When a regular Si-Si bond with added F (charge +1; 0.9 Å into the Si from the interface; nearest its centre are F at 0.4 Å, Si at 1.8 Å and Si at 2.0 Å) in a stack of Si4O5N2 on (001) silicon is calculated with PBEsol on HSE06 geometries (remark: atoms' shifts narrowly missed their lab check; one small model of the interface), the initial-state Si 2p binding energy shift due to the defect, for a single atom 1.8 Å from the defect centre is 0.94 eV, the initial-state Si 2p binding energy shift due to the defect, for a single atom 2.0 Å from the defect centre is 1.05 eV, the initial-state O 1s binding energy shift due to the defect, for a single atom 2.5 Å from the defect centre is 0.55 eV, the initial-state O 1s binding energy shift due to the defect, for a single atom 2.9 Å from the defect centre is 0.53 eV, the initial-state Si 2p binding energy shift due to the defect, for a single atom 3.0 Å from the defect centre is 0.45 eV and the average initial-state Si 2p BE shift due to the defect for the 2 atoms in the lower-valued of 2 groups 3.1 Å from its center is 0.33 eV.

We ran HSE06 on the complex formed by F replacing O and P replacing Si in sinoite (disilicon dinitride oxide) (most stable configuration of each charge state) (remark: not checked against measurements) and found that its change in defect formation energy at -1.5% volumetric strain under hydrostatic deformation, charge state 0 is 112 meV, its change in defect formation energy at +1.5% volumetric strain under hydrostatic deformation, charge state 0 is -106 meV, its strain-induced shift in formation energy under -2% in-plane biaxial strain on (001), charge state q = 0 is 319 meV, its strain-induced shift in formation energy under +2% in-plane biaxial strain on (001), charge state q = 0 is -339 meV, its ΔE_f (q = 0) at -1% strain under uniaxial stress along [100] is 36 meV and its ΔE_f (q = 0) at +1% strain under uniaxial stress along [100] is -48 meV.

When the complex formed by a Zn vacancy and an interstitial H atom in sphalerite (zinc sulfide) (trigonal C_3v center, charge q = -1) is calculated with RPBE at r2SCAN's lattice, the length of the H–S bond at the defect center in a supercell of 64 lattice sites with single-k-point sampling is 1.367 Å.

We ran HSE06-D3//r2SCAN+rVV10 on pyridine adsorbed on AlN(0001), with OH on three in four of the top Al atoms and H2O on the rest (molecularly adsorbed at 1.00 per nm²) (remark: not checked against measurements; the slab has an unscreened polarization field; the surface is metastable, as it has a lower form) and found that its adsorption energy (negative if bound) is -0.61 eV.

We ran HSE06 on the complex formed by Al replacing Zr and Al replacing Zr in ordered Hf0.5Zr0.5O2 [Pc] (polar orthorhombic phase, Hf and Zr in alternate (001) planes, charge -1, spin 1/2, about C1 symmetry, nucleus: O with 1 Al at 2.04 Å, 1 Zr at 2.04 Å, 1 Hf at 2.14 Å and 1 O at 2.24 Å, 2.24 Å from the atom with the most spin) (remark: this charge is never the stable one) and found that its N_p↑ − N_p↓ in the atom's PAW sphere is 0.183 electrons.

When O vacancy decorated with 2 H atoms near the amorphous La2O3/amorphous SiO2 interface (6.0 Å deep in a-SiO2, measured from interface 1) is calculated with HISS (remark: one site in one model; a metastable level in HSE06; the passivant doesn't stay bonded at the defect; the defect moves or rebonds away from this site; its rebonding leaves an atom further out short of a bond; an unsure charge correction; the same calculation in HSE06 missed its lab check), the +3/+2 CTL referenced to the VBM of amorphous La2O3 is 1.25 eV.

We ran RPBE//rev-vdW-DF2 on Sc(Me-amd)Cp2 adsorbed on Al/Sc-terminated Al3Sc(111) precovered with 6.9 CH3 per nm² (2.03 nm² cell, Me-amd: N,N'-dimethylacetamidinate) (remark: the same calculation in rev-vdW-DF2 missed its lab check on clean surfaces) and found that its adsorption energy E_ads (negative = bound) is 0.43 eV.

We ran rev-vdW-DF2 on the reaction Al(N(CH3)2)(dmap)* → Al(N(CH3)2)* + dmap* on Al-terminated NiAl(100) (dmap: 1-dimethylamino-2-propoxide) (remark: this method puts whole depositions too far uphill) and found that its reaction energy for separately adsorbed reactants and products is 0.01 eV.

When a slab model of the monoclinic Hf0.5Zr0.5O2 (001) surface (P21/c, free-standing, 6 cation layers) (planes alternating Hf and Zr, 2×1 in-plane supercell, unpassivated, 1 Ca substituting Hf plus 1 O vacancy per 53 Å² surface cell, dopants in the top cation layer at the lower-vacuum-level face of the undoped film) is calculated with PBEsol on r2SCAN+rVV10 geometries (remark: not checked against measurements), the solution energy per calcium atom from rock-salt CaO, releasing monoclinic HfO2 is -0.959 eV per Ca and the doping-induced change in the work function difference between faces (initially higher vacuum-level face minus initially lower) is 0.93 eV.

When the reaction Ir(EtCp)(chd)(g) + 39/2 O3(g) → Ir(s) + C6H6(g) + 7 CO2(g) + 39/2 O2(g) + 11/2 H2O(g) (chd: 1,3-cyclohexadiene) is calculated with CCSD(T) with measured sublimation enthalpies, the change in enthalpy on reaction, ΔH, at 298 K is -73.54 eV.

When the complex formed by Sc replacing Ga and an interstitial F atom in wurtzite gallium nitride [P63mc] (net spin moment: 0 μB for charge +1, 1 μB for charge 0) is calculated with r2SCAN (remark: the same atoms are lower as another defect; one charge is never the lowest (negative U); one charge would lose its carrier to a band; from an extrapolated curve; such values missed their lab check), the relaxation energy in charge state +1, from the equilibrium geometry of charge state 0 is 1.20 eV and the relaxation energy in charge state 0, from the equilibrium geometry of charge state +1 is 3.48 eV.

When a surface Ta atom (bonded to 10 Ta, and to 2 C and Mo of the adsorbate; level with the adsorbate-free surface's top heavy atom; one of 2 alike) beside intact adsorbed Mo(CO)6 on bare Ta(110) (coverage 0.81 per nm²) is calculated with RPBE ΔSCF on r2SCAN+rVV10 geometries (remark: its lab check passed, but had no case like this), the Ta 4f7/2 core-level binding energy relative to E_F (calibrated against one experimental peak) is 22.13 eV and the Ta 4f7/2 relative binding energy (substrate line set to zero) is 0.56 eV.